Simulation summary

We ran r2SCAN on Gd2HfO5 (C2/c) (at 300 K) and found that its cubic forces at classical thermal displacements percent of harmonic is 15, its four phonon percent of heat carrying phonons scattering is 13 and its tunnelling percent of conductivity is 23.
When La2CoHfO6 (P21/c) (at 300 K) is calculated with r²SCAN+U, the cubic forces at classical thermal displacements percent of harmonic is 15, the four phonon percent of heat carrying phonons scattering is 6 and the tunnelling percent of conductivity is 11.
We ran r2SCAN on Sr3MgIrO6 (#167) (temp. 600 K) and found that its cubic forces at classical thermal displacements percent of harmonic is 21, its four phonon percent of heat carrying phonons scattering is 9 and its tunnelling percent of conductivity is 26.
We ran r²SCAN+rVV10 on YbOBr (P4/nmm) (at 300 K) and found that its cubic forces at classical thermal displacements percent of harmonic is 15, its four phonon percent of heat carrying phonons scattering is 14 and its tunnelling percent of conductivity is 2.
When Sr3AlN3 (#176) (temp. 600 K) is calculated with r2SCAN, the cubic forces at classical thermal displacements percent of harmonic is 24, the four phonon percent of heat carrying phonons scattering is 11 and the tunnelling percent of conductivity is 12.
When BaCu2O3 (Cmmm) (at 300 K) is calculated with r2SCAN, the cubic forces at classical thermal displacements percent of harmonic is 21, the four phonon percent of heat carrying phonons scattering is 7 and the tunnelling percent of conductivity is 4.
We ran r2SCAN on low-temperature Ru2Ge3 (temp. 600 K) and found that its cubic forces at classical thermal displacements percent of harmonic is 19, its four phonon percent of heat carrying phonons scattering is 12 and its tunnelling percent of conductivity is 41.
When V2OF4 (#15) (temp. 600 K) is calculated with r²SCAN+U, the cubic forces at classical thermal displacements percent of harmonic is 26, the four phonon percent of heat carrying phonons scattering is 10 and the tunnelling percent of conductivity is 16.